formula; symmetry; system; theory; remark; result
Sr2AgAl; P4/mmm; -; DFT-HSE06; doubtful; N(E) within ~0.2 eV of E_F 0.727 states/eV per atom
MgLaPtAu; R3m; -; DFT-HSE06; -; "N(E) within ~0.2 eV of E_F 0.348 states/eV per atom; average Fermi velocity 7.223 10⁵ m/s"
Ag4SnBi; P4/mmm; -; DFT-HSE06; -; "N(E) within ~0.2 eV of E_F 0.334 states/eV per atom; elastic modulus C11 73.72 GPa; elastic modulus C12 73.90 GPa; elastic modulus C13 71.57 GPa; elastic modulus C33 62.57 GPa; elastic modulus C44 21.10 GPa"
ScRhPdCd; No. 216; -; DFT-r2SCAN; -; "N(E) within ~0.2 eV of E_F 0.523 states/eV per atom; average Fermi velocity 4.068 10⁵ m/s"
PdAuSn4; No. 123; -; DFT-PBEsol; -; "N(E) within ~0.2 eV of E_F 0.395 states/eV per atom; VRH shear modulus G 8.56 GPa; Hill Young's modulus E_H 24.85 GPa; elastic modulus C11 97.85 GPa; elastic modulus C12 86.52 GPa; elastic modulus C13 73.94 GPa"
Ir2RhCu; No. 119; -; DFT (LDA); -; "N(E) within ~0.2 eV of E_F 0.984 states/eV per atom; average Fermi velocity 3.802 10⁵ m/s"
LaZn2Al2; No. 123; -; DFT-r2SCAN; -; "N(E) within ~0.2 eV of E_F 0.266 states/eV per atom; isotropically averaged Drude plasma energy 4.473 eV; ab-plane unscreened plasma frequency 4.742 eV; ω_p ∥ c 3.878 eV; bulk resistivity × MFP, directional mean 19.36 10⁻¹⁶ Ω m²; basal-plane resistivity scaling figure of merit (ρ_0λ) 17.24 10⁻¹⁶ Ω m²"
LaPt2Ge2; I4/mmm; on the lattice of LaFe2Ge2; DFT-HSE06; -; N(E) within ~0.2 eV of E_F 0.496 states/eV per atom